Computed values

## Ti2NbGe2 [P4/mbm]
DFT (r2SCAN) results
(ρλ)_max (worst transport axis): 20.9 ×10⁻¹⁶ Ω m²

## C8H16N4S2 [P-1]
r²SCAN+rVV10 results
occupation n_2p per C atom: 2.8
mean energy of the filled carbon 2p states measured from the valence band edge: -5.80 eV
occupation n_1s per H atom: 0.7
mean energy of the filled hydrogen 1s states measured from the valence band edge: -6.38 eV
occupation n_2p per N atom: 3.7
mean energy of the filled nitrogen 2p states measured from the valence band edge: -5.73 eV

## Y2MgAu2 [P4/mbm]
DFT (r2SCAN) results
average QTAIM charge of Y: 1.70 e
average QTAIM charge of Mg: 1.07 e
average QTAIM charge of Au: -2.24 e

## NiRhGe2 [Pmn21]
DFT (r2SCAN) results
real part ε1 of the complex permittivity for 633 nm light: 6.7
imaginary permittivity ε″ at 633 nm: 23